Computed values

We ran HSE06 on r2SCAN geometries on an O atom (bonded to 1 Ga and 2 Zn at 1.81 to 1.97 Å) in am-InGaZnO₄ (melt-quench model no. 8, without defects) (remark: such values missed their lab check; a learned potential made the glass) and found that its ¹⁷O quadrupolar coupling constant C_Q is 6.46 MHz.